According to r²SCAN, TaRu$_{4}$Al$_{4}$ [Cmmm, no. 65] has a density of 9.13 g/cm³, an energy above competing phases of -1 meV/atom and a states at Fermi level of 0.21 per eV per atom.
According to r2SCAN+D4, SbOCl [Pnma] has a density of 4.29 g/cm³ and an energy above competing phases of 18 meV/atom. As measured, SbOCl (P21/c) has a density of 4.31 g/cm³.
At the r²SCAN level, InNb$_{6}$Te$_{3}$Se$_{5}$ [P$\bar{6}$, no. 174] shows a density of 7.33 g/cm³, an energy above competing phases of 21 meV/atom, a cohesive energy of 4.81 eV/atom and a states at Fermi level of 0.28 per eV per atom.
At the r²SCAN level, PdSO$_{4}$ [C2/c, no. 15] shows a density of 3.95 g/cm³, an energy above competing phases of 9 meV/atom and a cohesive energy of 4.13 eV/atom.
At the r²SCAN level, CeZr$_{6}$Sn$_{16}$TcO$_{48}$ [P$\bar{3}$1m, no. 162] shows a density of 6.49 g/cm³, an energy above competing phases of 113 meV/atom and a cohesive energy of 5.53 eV/atom.
According to r²SCAN, Mg$_{4}$Zn$_{7}$Al$_{10}$ [P$\bar{3}$, no. 147] has a density of 4.00 g/cm³, an energy above competing phases of 44 meV/atom, a cohesive energy of 2.57 eV/atom and a states at Fermi level of 0.35 per eV per atom.
At the r²SCAN level, Hf$_{2}$Zr$_{2}$HgC$_{3}$Bi$_{2}$ [P$\bar{3}$m1, no. 164] shows a density of 10.29 g/cm³, an energy above competing phases of 2 meV/atom, a cohesive energy of 5.98 eV/atom and a states at Fermi level of 0.14 per eV per atom.
At the r²SCAN level, V$_{13}$S$_{16}$ [P$\bar{1}$, no. 2] shows a density of 4.09 g/cm³, an energy above competing phases of 13 meV/atom and a cohesive energy of 5.02 eV/atom.
At the vdW-DF3-opt2 level, Nb$_{2}$SiS$_{4}$F$_{3}$ [Cm, no. 8] shows a density of 3.30 g/cm³ and a states at Fermi level of 0.225 per eV per atom.
According to r²SCAN, KCoO$_{2}$ [P6$_{3}$/mmc, no. 194] has a density of 4.92 g/cm³, an energy above competing phases of 60 meV/atom and a cohesive energy of 4.23 eV/atom. Measurements on KCoO2 (tetragonal, P4/nmm) find a density of 3.65 g/cm³ (powder, directly measured, not X-ray density).
At the r2SCAN+rVV10 level, EuW$_{18}$S$_{35}$ [P3m1, no. 156] shows a density of 7.67 g/cm³, an energy above competing phases of 54 meV/atom and a cohesive energy of 5.74 eV/atom.
According to r²SCAN, La$_{2}$GeTe [R$\bar{3}$m, no. 166] has a density of 6.01 g/cm³, an energy above competing phases of -19 meV/atom, a cohesive energy of 5.00 eV/atom and a states at Fermi level of 0.07 per eV per atom.
At the r2SCAN+U level, FeOF [Pnma, no. 62] shows a density of 4.38 g/cm³ and an energy above competing phases of 15 meV/atom. In experiments on FeOF (rutile, P42/mnm), the density is 4.58 g/cm³ (X-ray density, X-ray cell).
According to r2SCAN+rVV10, wurtzite InP [P63mc] has a density of 4.75 g/cm³, an energy above competing phases of -247 meV/atom and a cohesive energy of 3.44 eV/atom. Experimentally, InP (F-43m) has a density of 4.79 g/cm³ (300 K). Experimentally, InP (zincblende, F-43m) has a cohesive energy of 159 kcal/mol, or 3.45 eV per atom.
According to r2SCAN+rVV10, ZnSe$_{2}$ [P4$_{2}$/m, no. 84] has a density of 4.86 g/cm³, an energy above competing phases of 162 meV/atom and a cohesive energy of 2.75 eV/atom.
According to r²SCAN, Zn$_{8}$Ge$_{3}$SiO$_{16}$ [P$\bar{4}$m2, no. 115] has a density of 5.99 g/cm³, an energy above competing phases of 59 meV/atom and a cohesive energy of 4.45 eV/atom.